## TaC–HfO2–SiO2 heterostructure with 2.6 nm of HfO2, 0.4 nm of SiO2 and an oxygen plane hosting 2 N
Our DFT code (r²SCAN) results
VT: 0.00467 V
base-10 logarithm of the gate leakage current density: -4.36 A/cm²
channel sheet carrier density: 12.5 10¹²/cm²
gate effective work function: 4.21 eV

## TiC/2.1 nm HfO2/0.7 nm SiO2 (O-plane vacancies: 3, contact-plane vacancies: 4)
VASP (PBE) results
VT: 0.858 V
base-10 logarithm of the gate leakage current density: -10.4 A/cm²
channel sheet carrier density: 0.0016 10¹²/cm²
gate effective work function: 5.07 eV

## TiN-gated HfO2/SiO2 (t_HfO2 = 2.2 nm, t_SiO2 = 0.7 nm, Sc ×1 in cap plane, W ×4 in contact plane, O ×2 in 2nd plane)
Our DFT code (r²SCAN) results
VT: 0.142 V
base-10 logarithm of the gate leakage current density: -4.96 A/cm²
channel sheet carrier density: 8.07 10¹²/cm²
gate effective work function: 4.35 eV